Rh$_2$Sr (Fd$\bar{3}$m) by r2SCAN meta-GGA => 1D u$_{rms}$(Sr) at 298 K 0.089 Å, 1D u$_{rms}$(Rh) at 298 K 0.085 Å
Co$_4$MnSe$_8$ (F$\bar{4}$3m) by r2SCAN meta-GGA => 1D u$_{rms}$(Co) at 298 K 0.085 Å, 1D u$_{rms}$(Mn) at 298 K 0.088 Å, 1D u$_{rms}$(Se) at 298 K 0.088 Å
Ag2TiI6O18 (R-3) by r2SCAN meta-GGA => 1D u$_{rms}$(Ag) at 298 K 0.187 Å, 1D u$_{rms}$(Ti) at 298 K 0.108 Å, 1D u$_{rms}$(I) at 298 K 0.102 Å, 1D u$_{rms}$(O) at 298 K 0.127 Å
B1 CaTe by r2SCAN+rVV10 => 1D u$_{rms}$(Ca) at 298 K 0.109 Å, 1D u$_{rms}$(Te) at 298 K 0.100 Å
HfNi$_4$Sb$_4$Zr$_2$ (I$\bar{4}$2m) by r2SCAN meta-GGA => 1D u$_{rms}$(Hf) at 298 K 0.063 Å, 1D u$_{rms}$(Zr) at 298 K 0.063 Å, 1D u$_{rms}$(Ni) at 298 K 0.071 Å, 1D u$_{rms}$(Sb) at 298 K 0.069 Å
sodalite (Al$_3$ClNa$_4$O$_{12}$Si$_3$) by r2SCAN meta-GGA => 1D u$_{rms}$(Na) at 298 K 0.128 Å, 1D u$_{rms}$(Al) at 298 K 0.079 Å, 1D u$_{rms}$(Si) at 298 K 0.076 Å, 1D u$_{rms}$(O) at 298 K 0.102 Å, 1D u$_{rms}$(Cl) at 298 K 0.146 Å
inverse spinel Ga$_2$MgO$_4$ (Imma) by r2SCAN meta-GGA => 1D u$_{rms}$(Mg) at 298 K 0.065 Å, 1D u$_{rms}$(Ga) at 298 K 0.059 Å, 1D u$_{rms}$(O) at 298 K 0.065 Å
Cu$_2$O$_7$Sr$_4$ (P2$_1$/c) by r2SCAN meta-GGA => 1D u$_{rms}$(Sr) at 298 K 0.077 Å, 1D u$_{rms}$(Cu) at 298 K 0.065 Å, 1D u$_{rms}$(O) at 298 K 0.088 Å
Cl$_4$MnRb$_2$ (I4/mmm) by r2SCAN+U+rVV10 => 1D u$_{rms}$(Rb) at 298 K 0.163 Å, 1D u$_{rms}$(Mn) at 298 K 0.116 Å, 1D u$_{rms}$(Cl) at 298 K 0.156 Å
PbS$_2$ (I4/mcm) by r2SCAN meta-GGA => 1D u$_{rms}$(Pb) at 298 K 0.155 Å, 1D u$_{rms}$(S) at 298 K 0.118 Å
F$_6$SiZn (R$\bar{3}$) by r2SCAN meta-GGA => 1D u$_{rms}$(Zn) at 298 K 0.087 Å, 1D u$_{rms}$(Si) at 298 K 0.077 Å, 1D u$_{rms}$(F) at 298 K 0.105 Å
IrO$_4$Sr (Pbcm) by r2SCAN meta-GGA => 1D u$_{rms}$(Sr) at 298 K 0.083 Å, 1D u$_{rms}$(Ir) at 298 K 0.056 Å, 1D u$_{rms}$(O) at 298 K 0.084 Å
hcp Zr by r2SCAN meta-GGA => 1D u$_{rms}$(Zr) at 298 K 0.087 Å
PbFCl-type ClOSm by r2SCAN meta-GGA => 1D u$_{rms}$(Sm) at 298 K 0.072 Å, 1D u$_{rms}$(O) at 298 K 0.079 Å, 1D u$_{rms}$(Cl) at 298 K 0.107 Å
half-Heusler GaPtTa by r2SCAN meta-GGA => 1D u$_{rms}$(Ta) at 298 K 0.056 Å, 1D u$_{rms}$(Pt) at 298 K 0.058 Å, 1D u$_{rms}$(Ga) at 298 K 0.069 Å
As$_2$K$_2$Pt (Cmcm) by r2SCAN+rVV10 => 1D u$_{rms}$(K) at 298 K 0.158 Å, 1D u$_{rms}$(Pt) at 298 K 0.143 Å, 1D u$_{rms}$(As) at 298 K 0.133 Å
S$_3$SeW$_2$ (Pm) by r2SCAN+rVV10 => 1D u$_{rms}$(W) at 298 K 0.064 Å, 1D u$_{rms}$(Se) at 298 K 0.073 Å, 1D u$_{rms}$(S) at 298 K 0.074 Å
NaZr2(PO4)3 (R-3c) by r2SCAN meta-GGA => 1D u$_{rms}$(Na) at 298 K 0.173 Å, 1D u$_{rms}$(Zr) at 298 K 0.068 Å, 1D u$_{rms}$(P) at 298 K 0.074 Å, 1D u$_{rms}$(O) at 298 K 0.111 Å
HfPd$_5$Si (P4/mmm) by r2SCAN meta-GGA => 1D u$_{rms}$(Hf) at 298 K 0.067 Å, 1D u$_{rms}$(Pd) at 298 K 0.067 Å, 1D u$_{rms}$(Si) at 298 K 0.070 Å
AgAlO$_4$Si (I$\bar{4}$) by r2SCAN meta-GGA => 1D u$_{rms}$(Ag) at 298 K 0.123 Å, 1D u$_{rms}$(Al) at 298 K 0.078 Å, 1D u$_{rms}$(Si) at 298 K 0.078 Å, 1D u$_{rms}$(O) at 298 K 0.099 Å
NiO$_6$V$_2$ (P$\bar{1}$) by r2SCAN+U => 1D u$_{rms}$(Ni) at 298 K 0.071 Å, 1D u$_{rms}$(V) at 298 K 0.066 Å, 1D u$_{rms}$(O) at 298 K 0.084 Å
Hf$_2$N$_4$Zr (Cmcm) by r2SCAN meta-GGA => 1D u$_{rms}$(Hf) at 298 K 0.056 Å, 1D u$_{rms}$(Zr) at 298 K 0.065 Å, 1D u$_{rms}$(N) at 298 K 0.066 Å
In2(N2H6)F8·2H2O (P-1) by r2SCAN+rVV10 => 1D u$_{rms}$(N) at 298 K 0.119 Å, 1D u$_{rms}$(H) at 298 K 0.172 Å, 1D u$_{rms}$(In) at 298 K 0.093 Å, 1D u$_{rms}$(O) at 298 K 0.126 Å, 1D u$_{rms}$(F) at 298 K 0.142 Å
MoZn$_6$ (Fm$\bar{3}$m) by r2SCAN meta-GGA => 1D u$_{rms}$(Mo) at 298 K 0.062 Å, 1D u$_{rms}$(Zn) at 298 K 0.096 Å
CrSi2-type HfSn$_2$ by r2SCAN meta-GGA => 1D u$_{rms}$(Hf) at 298 K 0.074 Å, 1D u$_{rms}$(Sn) at 298 K 0.080 Å
Cu2MnGeSe4 (Pmn21) by r2SCAN meta-GGA => 1D u$_{rms}$(Cu) at 298 K 0.135 Å, 1D u$_{rms}$(Mn) at 298 K 0.123 Å, 1D u$_{rms}$(Ge) at 298 K 0.098 Å, 1D u$_{rms}$(Se) at 298 K 0.106 Å
B$_2$GeMgO$_6$ (C2/c) by r2SCAN meta-GGA => 1D u$_{rms}$(Mg) at 298 K 0.063 Å, 1D u$_{rms}$(Ge) at 298 K 0.056 Å, 1D u$_{rms}$(B) at 298 K 0.061 Å, 1D u$_{rms}$(O) at 298 K 0.063 Å
In$_2$O$_4$Zn (Pnma) by r2SCAN meta-GGA => 1D u$_{rms}$(Zn) at 298 K 0.099 Å, 1D u$_{rms}$(In) at 298 K 0.075 Å, 1D u$_{rms}$(O) at 298 K 0.088 Å
Cu2Ga2TeS3 (C2) by r2SCAN meta-GGA => 1D u$_{rms}$(Cu) at 298 K 0.121 Å, 1D u$_{rms}$(Ga) at 298 K 0.094 Å, 1D u$_{rms}$(Te) at 298 K 0.090 Å, 1D u$_{rms}$(S) at 298 K 0.091 Å
AsNaNiO$_4$ (R$\bar{3}$) by r2SCAN+U => 1D u$_{rms}$(Na) at 298 K 0.229 Å, 1D u$_{rms}$(Ni) at 298 K 0.083 Å, 1D u$_{rms}$(As) at 298 K 0.075 Å, 1D u$_{rms}$(O) at 298 K 0.137 Å
lithium sodalite (Al$_3$ClLi$_4$O$_{12}$Si$_3$) by r2SCAN meta-GGA => 1D u$_{rms}$(Li) at 298 K 0.121 Å, 1D u$_{rms}$(Al) at 298 K 0.076 Å, 1D u$_{rms}$(Si) at 298 K 0.072 Å, 1D u$_{rms}$(O) at 298 K 0.089 Å, 1D u$_{rms}$(Cl) at 298 K 0.137 Å
NbO$_4$V (P2/c) by r2SCAN+U => 1D u$_{rms}$(Nb) at 298 K 0.060 Å, 1D u$_{rms}$(V) at 298 K 0.061 Å, 1D u$_{rms}$(O) at 298 K 0.073 Å